LaRuGe (space group P4/nmm) | DFT-r2SCAN | density 7.79 g/cm³ | energy above competing phases -23 meV/atom | cohesive energy 5.45 eV/atom | states at Fermi level 0.81 per eV per atom